First-principles data

silylation Pt(CH3)2(cod) + SiHCl3 = Pt(SiCl3)(CH3)(cod) + CH4, gas phase, cod: 1,5-cyclooctadiene by PBE0-D3(BJ)//ωB97X-D3(BJ) (remark: not checked against measurements) -> enthalpy of reaction at 298 K -137.0 kJ mol⁻¹
the gas-phase abstraction SiH(CH3)3 + Br → SiH(CH2)(CH3)2 + HBr by PBE0-D3(BJ)//ωB97X-D3(BJ) -> enthalpy of reaction at 298 K 53.5 kJ mol⁻¹